First-principles data

| Compound | Space group | Case | Functional | Remark | Result |
|---|---|---|---|---|---|
| β-silicon nitride | - | $\mathrm{Sn_{Si}}$, charge -2, atom: Sn with 4 N at 2.12 to 2.58 Å, part of the defect | r2SCAN | - | ground-state Bader charge of Sn 1.18 e |
| Zn(C2H5)2Cl* + RuCl3* → Ru(C2H5)Cl3* + Zn(C2H5)Cl* on Ru(0001) | - | - | harmonic transition-state theory on rev-vdW-DF2 | this method missed its lab check on barriers; only an estimate, as no saddle converged; a reactant or product has no intact minimum | log10 of the forward rate constant in s⁻¹ at 200 °C, per site at unit coverages 11.0; log10 of the forward rate constant in s⁻¹ at 300 °C, per site at unit coverages 11.3; log10 of the forward rate constant in s⁻¹ at 400 °C, per site at unit coverages 11.4 |
| substitutional nitrogen impurity (N_O) in amorphous In-Ga-Zn-O of composition In:Ga:Zn = 1:2:1 | - | at an O site originally bonded to Ga at 1.84 Å, Zn at 1.88 Å, Ga at 1.88 Å | DD-PBE0 | a learned potential made the glass; not checked against measurements, and a related check on crystals missed; one site in one model; may include the glass's own relaxation | (1+/1−) level's depth below the conduction band minimum 0.97 eV; (1+/1−) level relative to the valence band maximum 2.97 eV |
| SiO2 | P3121 | α-quartz structure, in shear on (10-11) along [-12-10], other stresses relaxed | r2SCAN | the indices depend on the axes' setting, which may be turned 180° about c from the usual one | interatomic distance of the most elongated Si-O neighbor pair at 17.5% applied shear strain 1.642 Å; interatomic distance of the most elongated Si-O neighbor pair at 21% applied shear strain 1.650 Å; interatomic distance of the most elongated Si-O neighbor pair at 24.5% applied shear strain 1.659 Å; interatomic distance of the most elongated Si-O neighbor pair at 28% applied shear strain 1.668 Å; interatomic distance of the most elongated Si-O neighbor pair at 31.5% applied shear strain 1.675 Å; interatomic distance of the most elongated Si-O neighbor pair at 33.2% applied shear strain 1.678 Å |
| monoclinic HfO2 | P21/c | Tc on Hf's site, net spin 0 μB at charge -3 and 1 μB at charge -4, in a metastable form at charge -3 | HISS | one charge is never the lowest (negative U); a lower electronic state was found | ΔQ in the one-dimensional configuration coordinate diagram (-3/-4) 2.95 amu^½ Å; ΔR$_{max}$ between charge states -3 and -4 0.17 Å |
| amorphous WO$_3$, OH coverage 4.1 nm⁻² (native WOx model) | - | reaction O-[C3H9Si]* + Hf(NMe2)4 → O-Hf(NMe2)3* + [C3H9Si]NMe2 (Hf(NMe2)4 = tetrakis(dimethylamido)hafnium) at a full inhibitor layer of (dimethylamino)trimethylsilane (bound by SiMe3(NMe2) + H* → SiC3H9* + C2H7N; 2.7 per nm²), simulation cell cross-section 1.46 nm² | optB88-vdW//r2SCAN+rVV10 | not checked against measurements; a surface atom is drawn up, over an unknown barrier; one patch of a glass that a learned potential made | ΔE, separated reactants → adsorbed products 0.20 eV; overall reaction energy, separated reactants to separated products 0.41 eV |
| Ge1 Ir1 La1 | I4$_1$md | after r2SCAN structural relaxation | LAK + Boltzmann transport with a constant mean free path | not checked against measurements | orbital magnetoresistance with the field perpendicular to the current (three-axis average, field × mean free path = 100 T nm) 1.4 %; orbital magnetoresistance with the field perpendicular to the current (three-axis average, field × mean free path = 1000 T nm) 35 %; ordinary (orbital) longitudinal magnetoresistance averaged over three axes at a field–mean-free-path product of 100 T nm 0.57 %; ordinary (orbital) longitudinal magnetoresistance averaged over three axes at a field–mean-free-path product of 1000 T nm 7.8 % |
| a-InGaZnO (In:Ga:Zn = 1:3:2) | - | Zn atom (bonded to 5 O; to 4 O without the defect; 2.75 Å from the defect) at interstitial H (charge +1; as a hydroxyl; nearest metals Zn at 2.4 Å, Zn at 2.5 Å, In at 2.6 Å, Zn at 2.7 Å and Zn at 3.0 Å) | r2SCAN | such values missed their lab check; a learned potential made the glass | ⁶⁷Zn NMR quadrupolar coupling parameter C_Q 29.6 MHz; EFG asymmetry parameter η 0.35 |
| β-gallium(III) oxide | - | $\mathrm{Mn_{Ga}}$, charge 0, spin 2, on the Ga site with 6 O at a mean 2.00 Å, about C1 symmetry, nucleus: Ga with 6 O at 1.90 to 2.13 Å, 3.06 Å from the atom with the most spin | DD-PBE0 on HSE06 geometries | the isotropic part lacks core polarization | A$_{iso}$(⁶⁹Ga) 8.31 MHz; b(⁶⁹Ga) (axial hf term, A∥ = a + 2b) 0.69 MHz |
| bare W(110) | - | Mo(CO)6 adsorbed on a full inhibitor layer of butylamine (bound by BuNH2 → C4H10N* + ½ H2; 6.1 per nm²), less one molecule per cell,, 1.48 nm² cell, gas at 10 Pa | transition-state theory on optB88-vdW//r2SCAN+rVV10 | not checked against measurements; it binds more strongly between the inhibitors; rates may be too high at low temperature; with estimated vibrations | log10 of the fractional coverage of physisorbed or chemisorbed intact molecules in equilibrium with the gas at 250 °C, not counting reactions -7.7 |
| Si(100)-(2×1), with one H on each dimer atom | - | reaction Si-H* + Hacac → Si-acac* + H2 (Hacac = acetylacetone (enol)), 1.18 nm² cell | r2SCAN+rVV10 | - | bond distance of the new O-Si bond in the final state 1.80 Å |
| 4H-silicon carbide | P6$_3$mc | $\mathrm{Mn_{Si}}$, at a hexagonal (h) Si lattice site, total spin moment 2 μB in the +1 charge state and 3 μB in the 0 charge state | HISS | this method missed its lab check | (1+/0) level relative to the valence band maximum 1.11 eV; (1+/0) level's depth below the conduction band minimum 2.57 eV |
| 2L α-In$_2$Se$_3$ (tetrahedral sides outward, AbBcA/BaCcB → AbBcA/CbAaC sliding) | - | at 4 GPa vertical pressure, sites listed from the bottom up, capitals for anions | optB86b-vdW | not checked against measurements; a layer's own planes slip at some shifts, so it may keep its form only by symmetry | cell parameter a (kept at the isolated-layer value) 4.047 Å; electrostatic potential step change (top − bottom, in vacuum) -123.6 mV; 2D ferroelectric polarization (half the magnitude of the out-of-plane dipole change per area on switching) 0.547 pC/m |
| gas-phase reaction Al(N(CH3)2)F2 → AlHF2 + CH3NCH2 | - | - | rev-vdW-DF2//PBE0-D3(BJ) | the same calculation in ωB97M-V missed its lab check on main-group barriers; the saddle lies below the separated products | transition-state enthalpy relative to reactants at 298 K, one step 141.3 kJ mol⁻¹ |
| O on C's site in a stack of monoclinic HfO2(001) between Ti3AlC(001) electrodes | - | 2.1 Å inside the electrode from interface 1, at a site bonded to 6 Ti, 7.5×10¹³ per cm² | PBEsol | one site in one model; not checked against measurements | formation energy at the electrode's Fermi level (against O2 molecules and graphite) -3.41 eV |
| low-density non-crystalline InGaZnO$_4$ (mass density 5.53 g/cm³) | - | Zn atom (bonded to 4 O; 3.41 Å from the defect) at interstitial H (charge -1; as H on metal; nearest metals Zn at 1.6 Å, Zn at 1.7 Å, In at 3.2 Å, In at 3.4 Å and Zn at 3.4 Å) | HSE06 on r2SCAN geometries | such values missed their lab check; a learned potential made the glass; usually not the lowest form at this charge | ⁶⁷Zn NMR quadrupolar coupling parameter C_Q -17.6 MHz |
| osmium (Os) | P6$_3$/mmc | freestanding nanowire (growth direction [10$\bar{1}$0], diameter 0.55 nm), 8 atoms/cell, 300 K, I ∥ wire axis | PBEsol on rescaled r2SCAN geometries | not checked against measurements; functionals differ widely on its moments; its moments gain little, and may vanish with more k-points | ballistic conductance G$_b$ 4.90 G₀; specific ballistic conductance G$_b$/A 1.62 ×10¹⁵ S/m²; bulk-normalized ballistic conductance per area 1.42; relative conductivity σ/σ$_{bulk}$ (constant-τ approximation, same τ for both) 0.865 |
| lead-doped HfO$_2$ in the polar Pca2_1 phase, Pb on 3.12% of cation sites with compensating V_O on 1.56% of O sites | - | zero stress, single Hf$_{31}$PbO$_{63}$ SQS, single domain, axis 1 ∥ long axis, axis 3 ∥ P (fluorite reference) | r2SCAN+rVV10 | not checked against measurements | C$_{11}$ 390 GPa; C$_{22}$ 386 GPa; C$_{33}$ 385 GPa; C$_{23}$ 124 GPa; C$_{13}$ 111 GPa; C$_{12}$ 144 GPa |
| PZT 50/50 (Pb$_2$ZrTiO$_6$) | R3m | $\mathrm{Al_{Zr}}$ | DD-RSH-CAM | this method missed its lab check | (2+/1−) level relative to the valence band maximum 0.85 eV; (2+/1−) level's depth below the conduction band minimum 3.54 eV |
| splitting of surface-bound Ta(NH$_2$)(HI)I into surface-bound Ta(NH$_2$)I and HI on the nitrogen-terminated (10$\bar{1}$1) face of the epsilon phase of TaN | - | - | RPBE//rev-vdW-DF2 | only an estimate, as no saddle converged | activation energy from the adsorbed reactant 0.33 eV |
| Ta(CH$_3$)(ads) on Al$_3$Ta(110) with Al termination | - | - | r2SCAN+rVV10//rev-vdW-DF2 | the same calculation in rev-vdW-DF2 missed its lab check | formation energy relative to Ta(s), CH$_4$(g) and H$_2$(g) 2.16 eV |
| ethylenediamine-assisted hydrolysis of the Si–O bond in SiF$_3$-OSi(OH)$_3$ (SiO$_2$ cluster model) in aqueous solution | - | 3 added explicit waters, c(etchant) = 1 mol/L, along the associative path | LC-ωPBE-D3(BJ)/SMD//B3LYP-D4 | this method missed its lab check | Gibbs energy ΔG at 25 °C of the third intermediate (an adduct) referenced to infinitely separated reactants -61.9 kJ mol⁻¹; free-energy change at 25 °C on going from the separated reactants to the fourth transition state (in which Si–O breaks and H is transferred) -27.0 kJ mol⁻¹; relative Gibbs energy of the post-reaction complex (25 °C, separated reactants as zero) -60.3 kJ mol⁻¹ |
| a-InGaZnO (In:Ga:Zn = 5:1:6) | - | O atom (neighbours Zn at 1.91 Å (which has 4 O), Zn at 1.92 Å (3 O), In at 2.07 Å (5 O); 2.58 Å from the defect) at interstitial H (charge 0; as H on metal; nearest metals Zn at 1.7 Å, Zn at 1.8 Å, Ga at 2.9 Å, In at 3.0 Å and Zn at 3.1 Å) | r2SCAN | a learned potential made the glass; the structure isn't a minimum in HSE06; this form is never the stable one in HSE06 | local s spin magnetization inside the PAW sphere 0.002 electrons; p-orbital spin population in the atom's PAW sphere 0.090 electrons |
| CHCHCC adsorbed on the Mo(321) surface | - | - | optB88-vdW//rev-vdW-DF2 | the same calculation in rev-vdW-DF2 missed its lab check | E$_{form}$ using CH$_4$ gas and H$_2$ gas as references 3.07 eV |
| calcium-doped Hf$_{0.5}$Zr$_{0.5}$O$_2$ in the polar Pca2_1 phase, Ca on 3.12% of cation sites with compensating V_O on 1.56% of O sites | - | (001) growth plane, -1% biaxial strain, disorder represented by a single quasi-random Zr$_{16}$Hf$_{15}$CaO$_{63}$ supercell | r2SCAN+rVV10 | - | CN_eff(O) 3.4; mean bond length around O 2.129 Å |
| CH$_3$O adlayer on the Ir(211) surface | - | cell cross-section 1.09 nm^2 | r2SCAN+rVV10//rev-vdW-DF2 | the surface itself rearranges; a forced packing, past saturation | adsorbate formation energy, averaged over all adsorbates at 13.7/nm², with respect to CH$_4$(g), H$_2$O(g) and H$_2$(g) 1.91 eV |
| SiCl4 adsorbed on bare WC(0001), ending in W | - | coverage 1.14 per nm², intact | vdW-DF2 | the same calculation in r2SCAN+rVV10 missed its lab check; at best metastable, as a reacted form is lower in r2SCAN+rVV10 | adsorption energy (negative if bound) -0.41 eV |
| gas-phase reaction MeCpH → MeCp + H | - | MeCpH: 1-methylcyclopentadiene | ωB97M-V//PBE0-D3(BJ) | - | enthalpy change for the reaction at 298 K 334.4 kJ mol⁻¹ |
| 4-layer stack of BN in Ab Bc Cb Ac stacking | - | site order: bottom to top, uppercase = anion | LDA | not checked against measurements | distance between neighboring atomic planes at the interface of layers 1 and 2 from the bottom 3.228 Å; distance between neighboring atomic planes at the interface of layers 2 and 3 from the bottom 3.260 Å; distance between neighboring atomic planes at the interface of layers 3 and 4 from the bottom 3.228 Å |
| (Sc, Nb) co-doped SrHfO$_3$ perovskite (1 Sc and 1 Nb on Hf sites per 8 f.u.) | - | lowest arrangement found, stress-free, space group P-1, pseudocubic axes a ≤ b ≤ c, single domain at 0 K and fixed strain | r2SCAN+rVV10 with PBEsol's Born charges and ε∞ | this method missed its lab check | mean static relative permittivity 32.7; static k-value in the a direction 30.1; zero-frequency dielectric constant for E ∥ b 34.3; static permittivity ε$_c$ 33.8 |
| bare Cu(111) | - | reaction [C4H9S]* + Ru(tmm)(CO)3 → [C4H9S]Ru(tmm)(CO)2* + CO (Ru(tmm)(CO)3 = tricarbonyl(trimethylenemethane)ruthenium) at a full inhibitor layer of butanethiol (bound by BuSH → C4H9S* + ½ H2; 6.1 per nm²), less one molecule per cell,, 1.48 nm² cell, gas at 10 Pa | transition-state theory on optB88-vdW//r2SCAN+rVV10 | not checked against measurements; a higher saddle may lie on the way; from a constrained structure, not a true saddle; with estimated vibrations | Arrhenius activation energy at 250 °C, relative to the adsorbed state 2.86 eV; log k (base 10, k in s⁻¹) for the surface reaction from the adsorbed state at 250 °C -14.5; common logarithm of the rate coefficient for the reverse process (per second) at 250 °C 4.5; log10 of the reaction probability at 250 °C -25.8 |
| MoSi$_2$(10$\bar{1}$1) surface reaction CH$_3$C(CH)CH$_2$* → CH$_3$C(CH)CH* + H* (hexagonal crystal structure, Si-terminated slab) | - | - | optB88-vdW//rev-vdW-DF2 | the same calculation in rev-vdW-DF2 missed its lab check | activation energy from the adsorbed reactant 0.69 eV |